CdZnK2STe2 [Cm]
functional: r²SCAN
average distance between each Cd atom and its closest neighbour: 2.486 angstrom
average distance between each Zn atom and its closest neighbour: 2.287 angstrom

GaZnZr2 [P4/mmm]
functional: optB88-vdW
mean density of states in a window of roughly ±0.2 eV centred on EF: 0.775 states/eV per atom
average Fermi velocity: 3.490 10⁵ m/s

AlRuMo6 [Pm-3]
functional: PET-MAD-S 1.6 (machine-learned potential)
remark: without LO-TO splitting
ω_max(Γ): 326 1/cm

ZnB2SiO6 [R-3]
functional: vdW-DF2
calculated electronic band gap: 5.44 eV

chalcopyrite FeAgSe2 [I-42d]
functional: BEEF-vdW
highest spin magnetic moment among all atomic sites: 3.205 μB

CdMgSSe [Pmm2], +0.8% (010) biaxial strain
functional: GGA-PBEsol
calculated electronic band gap: 1.60 eV

MoWN2 [Amm2]
functional: DFT-LDA
remark: doubtful: it includes the strain energy of another functional's geometry
enthalpy of formation: -0.86 eV/atom

WHfAg2O6 [R-3]
functional: r2SCAN+D3(BJ)
effective mass of electrons: 0.52 m_0

NiHf6Sb2 [P-62m], in the unit cell of Hf6NiGa2
functional: BEEF-vdW
calculated electronic band gap: 0.00 eV

AgCu3Ge2Se2Te4 [P1]
functional: HSE
calculated electronic band gap: 0.52 eV

Pb3Sn2Si3 [Amm2]
functional: GGA-PBEsol
atomic volume: 30.7 Å³/atom

Sn3Cd2O8 [C2/m]
functional: MACE-MPA-0 (machine-learned potential)
enthalpy of formation: -1.63 eV/atom

Zn6GeO8 [Fm-3m]
functional: GGA-PBEsol
effective mass of electrons: 0.22 m_0

Al2ScYN4 [R3m], -2.4% (10-10) biaxial strain
functional: r²SCAN
perpendicular strain ε⊥ along the (10-10) normal: 1.762 %

Mg4Mn4Si3Ge [I4mm]
functional: r²SCAN
remark: not the ground state
atomic volume: 15.9 Å³/atom

Al4NAs3 [Amm2], +1% (010) biaxial strain
functional: HSE
lowest optical phonon frequency at Γ (imaginary shown as negative): -78.93 1/cm